Computed values

amorphous Ga-Zn mixed oxide with a molar Ga-to-Zn ratio of 5:1, O atom (bonded to 3 Ga; 2.67 Å from the defect) at an O vacancy holding one H (charge -1; as H on metal; the missing O was bonded to 2 Ga and 1 Zn; nearest metals Ga at 1.4 Å, Ga at 1.8 Å, Zn at 2.8 Å, Ga at 3.2 Å and Ga at 3.3 Å) / r2SCAN (remark: not checked against measurements; a learned potential made the glass; metals trap two of the electrons; without the cell's charged background, about 0.2 eV higher per unit of positive charge; with the core hole its sign may differ) / initial-state O 1s binding-energy shift (relative to its element's mean in the defect-free film): 0.54 eV / initial-state O 1s binding-energy shift (relative to the same atom without the defect): -0.03 eV
an intermediate of the gas-phase ligand exchange TaBr5 + BCl3 → TaBr4Cl + BBrCl2, singlet, with both the old and the new bonds / PW6B95-D3(BJ)//ωB97X-D3(BJ) (remark: not checked against measurements) / enthalpy at 298 K relative to the separated reactants: 0.2 kJ/mol
wurtzite GaN [P63mc], Sn on Ga's site next to Zn on Ga's site, in its lowest form at each charge / DD-r2SCAN (remark: not checked against measurements) / lowest principal value of the elastic dipole (positive if it expands the crystal) (charge 0): 9.8 eV / middle principal value of the elastic dipole (positive if it expands the crystal) (charge 0): 10.6 eV / highest principal value of the elastic dipole (positive if it expands the crystal) (charge 0): 10.7 eV
NbBr₅ on the Si-terminated (101̄2) surface of NbSi₂ precovered with 9.8 H/nm², simulation cell of 1.53 nm² in the surface plane / rev-vdW-DF2 (remark: this method missed its lab check on clean surfaces; the surface itself rearranges; the layer rearranges into a higher form than its reference, and a lower one may exist; it may split as it lands) / adsorption energy (negative if bound): -1.52 eV